Calculated properties

Calculations on MgMnCo$_2$ in P4/mmm with HSE06 (remark: doubtful: it relaxed to a cell whose proportions differ from the given one's by over 8%) yield a calculated VBM–CBM gap of 0.00 eV.

Calculations on TiTaSi$_2$ in Pmc2$_1$ with PBEsol yield an elastic-constant Debye temperature T$_D$ of 488.6 K.

With r2SCAN, we obtain for Co4HfNbSi4 in Cmmm (+2.4% uniaxial strain along [100]) an average DOS within approximately ±0.2 eV of the Fermi level of 0.450 states/eV per atom, a strain energy of 7.589 meV per atom and a uniaxial tensile stress (negative in compression) of 7.602 GPa.

Calculations on LaPd2Ga in R-3m with PBEsol yield a wavenumber of the lowest-lying optical phonon at the Brillouin zone centre (negative if imaginary) of 89.21 1/cm.

With r2SCAN, we obtain for A15 Mo3Sn in Pm-3n (-2% biaxial strain in the (001) plane) a wavenumber of the lowest-lying optical phonon at the Brillouin zone centre (negative if imaginary) of 104.2 1/cm.

With PBEsol+SOC, we obtain for Sr4Po3S in Pm-3m an average volume per atom of 36.1 Å³ per atom.

With r2SCAN-L, we obtain for Ti4AgAl3 in I4/mmm a calculated VBM–CBM gap of 0.00 eV.

Calculations on RbN$_3$ in R-3m with PET-MAD-S 1.6 (machine-learned potential) yield a Voigt–Reuss–Hill shear modulus of 5.26 GPa, a VRH Young's modulus of 14.16 GPa, a second-order elastic constant C$_{11}$ of 20.58 GPa, a second-order elastic constant C$_{12}$ of 6.80 GPa, a second-order elastic constant C$_{13}$ of 14.14 GPa and a second-order elastic constant C$_{33}$ of 42.45 GPa.

With HSE06, we obtain for AgSbO$_2$ in C2/c a calculated VBM–CBM gap of 2.21 eV.

Calculations on MgCdTe$_2$ in Pm with r2SCAN+D3(BJ) yield an average volume per atom of 34.1 Å³ per atom.

With r2SCAN, we obtain for Zn$_3$Se$_2$Te in Imm2 (-3% equibiaxial strain in (001)) a maximum distance from Zn to its first-shell neighbors of 2.612 angstrom and a perpendicular strain ε$_⊥$ along the (001) normal of 3.369 %.

Calculations on Al$_3$PAs$_2$ in Imm2 with PBEsol yield a heat of formation of -0.48 eV atom⁻¹.

With LDA, we obtain for cubic ZrN ((111)-plane biaxial strain: +3%, cell clamped out of plane) a basal-plane ρλ of 6.867 10⁻¹⁶ Ω m², a ρλ product along [001] of 6.857 10⁻¹⁶ Ω m², a strain energy of 38.15 meV per atom and a direction-averaged in-plane stress σ$_{ip}$ (positive for tension) of 16.83 GPa.

With PET-MAD-S 1.6 (machine-learned potential), we obtain for the indium gallium aluminum phosphide InGaAl₂P₄ in #38 a heat of formation of -0.57 eV atom⁻¹.

With HSE06, we obtain for CsKLi2ZrTe4 in P2 a bulk modulus of 12 GPa.

With r2SCAN, we obtain for AgBa$_2$TlI$_6$ in R3 (lattice parameters set to KBa$_2$TlI$_6$ values) (remark: without LO-TO splitting) a top zone-centre optical mode of 100 1/cm.